amorphous InGaZnO4 with a surface OH density of 6.9 nm⁻², band of the bend of OH bonded to Ga and In (the 2nd highest in wavenumber of 3 such; one mode per cell) at the reacting site before the step O-H* + O-AlMe2* → (O)2AlMe* + CH4 (earlier: AlMe3 monomer binds at O-H and loses Me as CH4), 1.2 nm² supercell
functional: DFT-PBEsol
remark: not checked against measurements; one small patch, and a learned potential made the glass; rough, from few k-points
infrared intensity (per cell, summed over both in-plane directions): 130 km/mol

hydroxylated m-HfO2(-111) surface (OH coverage: 2.3 nm⁻² terminal, 2.3 nm⁻² bridging), band of the Zr-O stretch of OH bonded to Hf and Zr (mixed with the bend of OH bonded to Hf and Zr; one mode per cell) at the reacting site after the step O-H* + ZrCl4 → O-ZrCl3* + HCl, 1.3 nm² supercell
functional: rev-vdW-DF2
remark: not checked against measurements; the product may have lower forms; less sure, as it couples to atoms that were held
infrared intensity (per cell, field normal to the surface): 0.1 km/mol

α-cristobalite SiO2(101) with 4.9 single silanols per nm², band of the bend of OH bonded to Si (mixed with the Si-O stretch of OH bonded to Si; the higher in wavenumber of 2 such; one mode per cell) at the reacting site after the step In-O-H* + HfCl4 → In-O-HfCl3* + HCl (earlier: InMe3 binds at O-H and loses Me as CH4, then H2O replaces the grafted group's Me with OH, releasing CH4 (twice)), 1.6 nm² cell
functional: DFT-PBEsol
remark: not checked against measurements; another conformer than in r2SCAN+rVV10; the product may have lower forms
infrared intensity (per cell, field normal to the surface): 7.5 km/mol

β-Si3N4(0001) with 6.0 NH2 and 6.0 NH per nm², band of the rock of NH2 bonded to Hf and Si (mixed with the Si-N stretch of NH2 bonded to Hf and Si; one mode per cell) at the reacting site before the step N-HfCl2(NH2)* + NH3 → N-HfCl(NH2)2* + HCl (earlier: HfCl4 binds at N-H and loses Cl as HCl, then NH3 replaces the grafted group's Cl with NH2, releasing HCl), 1.5 nm² cell
functional: r2SCAN+rVV10
remark: not checked against measurements
infrared intensity (per cell, field normal to the surface): 26 km/mol

bare Ru(0001), band of the antisymmetric deformation of CH3 bonded to N (the lower in wavenumber of 2 such; 2 modes per cell) at the reacting site before the step NMe2* → MeN=CH2* + H* (earlier: NMe2 is adsorbed alone), 1.0 nm² cell
functional: r2SCAN+rVV10
remark: not checked against measurements
infrared intensity (per cell, field normal to the surface): 0.0 km/mol

H-capped (001) face of silicon with 2×1 periodicity, band of the bend of SiH bonded to B and two Si (mixed with the wag of BH2 bonded to two Si; the lower in wavenumber of 2 such; one mode per cell) at the reacting site after the step BH3(g) + H* → BH2* + H2(g) (at a surface Si atom), 2.4 nm² supercell
functional: r2SCAN+rVV10
remark: not checked against measurements; other bonds also changed, which the equation doesn't show; the product may have lower forms
infrared intensity (per cell, field normal to the surface): 0.7 km/mol

MgO(100) (bare), band of the rock of CH3 bonded to Mg and Si (mixed with the rock of CH3 bonded to Si; the higher in wavenumber of 2 such; one mode per cell) at the reacting site after the step SiMe3(NMe2) → SiMe3* + NMe2*, 1.4 nm² supercell
functional: HSE06-D3(BJ)
remark: not checked against measurements; the product may have lower forms
infrared intensity (per cell, field normal to the surface): 0.1 km/mol

Ir(111), with a quarter layer of O in fcc hollows (2×2), band of the bend of CH bonded to two C and Pt (the 5th highest in wavenumber of 6 such; one mode per cell) at the reacting site after the step Pt(MeCp)Me3 → C9H15Pt* + H* (Pt(MeCp)Me3 dissociates at a C-H bond of the ring's methyl), 1.0 nm² supercell
functional: r2SCAN+rVV10
remark: not checked against measurements; the product may have lower forms
infrared intensity (per cell, field normal to the surface): 0.1 km/mol

bare Rh(111) surface, band of the in-plane vibration of H bonded to three Rh (the higher in wavenumber of 2 such; one mode per cell) at the reacting site before the step NMe2* + H* → HNMe2 (earlier: HNMe2 dissociates at a bond to H), 1.0 nm² supercell
functional: r2SCAN+rVV10
remark: not checked against measurements
infrared intensity (per cell, field normal to the surface): 0.1 km/mol

clean Si0.25Ge0.75(001)-2×1, band of the symmetric C-H stretch of CH3 bonded to Si (one mode per cell) at the reacting site after the step SiH3CH3(g) → SiH2CH3* + H* (at the two atoms of one dimer (bare Si and bare Si)), 2.5 nm² cell
functional: DFT-PBEsol
remark: not checked against measurements; the product may have lower forms
infrared intensity (per cell, field normal to the surface): 0.0 km/mol

bare Mo(110) surface, band of the symmetric W-C stretch of C bonded to O and W (mixed with the skeletal bend at C bonded to O and W; one mode per cell) at the reacting site after the step W(CO)6 → W(CO)5* + CO*, 1.1 nm² supercell
functional: r2SCAN+rVV10
remark: not checked against measurements; the product may have lower forms
infrared intensity (per cell, field normal to the surface): 0.9 km/mol